## LaLi2Te2 (P-3m1, no. 164)
r²SCAN results
density: 4.94 g/cm^3
energy above the lowest-energy combination of other phases: 61 meV atom⁻¹
atomization energy per atom: 3.72 eV/atom
density of states at the Fermi level: 0.43 per eV per atom